| Formula | Symmetry | Case | Functional | Remark | Result |
|---|---|---|---|---|---|
| AlN | P63mc | ordered alloy with Sc on 1 of 4 Al sites, wurtzite structure, neutral Al3ScN4 cell of symmetry P3m1, Sc fills whole (0001) planes, in tension along [0001], other stresses relaxed | DFT-PBEsol | not checked against measurements; earlier instabilities weren't tested | ideal tensile strength σ$_{ideal}$ at the first Cauchy stress maximum 34.3 GPa; nominal tensile strain at the stress maximum 17.5 %; Δσ$_{ideal}$/σ$_{ideal}$(pure host) -16.6 % |
| NbAl3 | I4/mmm | D022 structure, in tension along [110], other stresses relaxed | RPBE | the same calculation in r2SCAN missed its lab check | ideal tensile strength σ$_{ideal}$ at the first Cauchy stress maximum 23.2 GPa |
| Ge | Fd-3m | under a constant hydrostatic tension of 2 GPa, in tension along [111], other stresses relaxed, stress and strain counted from the hydrostatic state | HSE06 on r²SCAN geometries | not checked against measurements; a rough estimate, from a coarse k-mesh | tensile σ$_{ideal}$ (estimated at r2SCAN ε$_{peak}$) 13.0 GPa |
| C | Fd-3m | in tension along [210], other stresses relaxed | DFT-PBEsol | the same calculation in r2SCAN missed its lab check; in r2SCAN an instability sets in before the peak | ideal tensile strength σ$_{ideal}$ at the first Cauchy stress maximum 130.1 GPa |
| cubic iridium | #225 | stretched along [100] with all other stress components relaxed to a constant 4 GPa hydrostatic pressure, stress and strain in excess of their hydrostatic values | DFT-r2SCAN | not checked against measurements; in r2SCAN an instability sets in before the peak | ideal tensile strength σ$_{ideal}$ at the first Cauchy stress maximum 54.4 GPa; nominal tensile strain at the stress maximum 25 % |
| rhombohedral lithium metaniobate | #161 | LiNbO$_{3}$-type, uniaxial tension along [10$\bar{1}$$\bar{1}$], other stress components relaxed | HSE06 on r²SCAN geometries | the same calculation in r2SCAN missed its lab check | tensile σ$_{ideal}$ (estimated at r2SCAN ε$_{peak}$) 6.61 GPa |
| perfect crystal of fcc Rh | - | pulled normal to (111) at 0 K with the lateral lattice held and no shear, in its smallest cell, which allows no slip | DFT-PBEsol | not checked against measurements | peak normal stress σ$_{max}$ in an ab initio tensile test 44.3 GPa |
| GaAs | F-43m | ordered alloy with Sc on 1 of 8 Ga sites, neutral Ga7ScAs8 cell of symmetry F-43m, in tension along [111], other stresses relaxed | DFT-r2SCAN | not checked against measurements; earlier instabilities weren't tested | ideal tensile strength σ$_{ideal}$ at the first Cauchy stress maximum 10.7 GPa; nominal tensile strain at the stress maximum 14.1 %; Δσ$_{ideal}$/σ$_{ideal}$(pure host) -18.8 % |